Computed values

Within a mean-field microkinetic model on r²SCAN+rVV10//rev-vdW-DF2 (worse than guessing on published processes), thermal ALD of Cu on Cu(111) from Cu(dmap)2, then (CH3)2NNH2 (doses: 10 Pa for 2 s then 100 Pa for 10 s, with 5 s purges, dmap: 1-dimethylamino-2-propoxide) (remark: this model missed its lab check; the precursor already loosens a ligand as it lands; the model has no sink for the precursor's carbon, so any that stays limits growth; unlimited, CVD-like growth from an endless supply of gas) is found to have a net Cu deposition per ALD cycle at 100 °C of 330 atoms/nm² and a net Cu deposition per ALD cycle at 200 °C of 4700 atoms/nm².